Compound  Symmetry  Case  Method  Computed energy band gap [eV]
CuS  P42/mmc  -3% uniaxial strain along [110]  r2SCAN+D4  0.00
MgIr2O4  Fd-3m  -  HSE06@PBE  2.73
Y4As2Se3  P-6m2  -  DFT-r2SCAN  0.00
AgCuTa2O6  R32  +1% uniaxial strain along [0001], other dimensions held  optB86b-vdW  0.79